Computed values

Formula & Case & Functional & EA [eV] \\
\hline
Bi4S3Te3 & two-dimensional crystal & GGA-PBE & 4.85 \\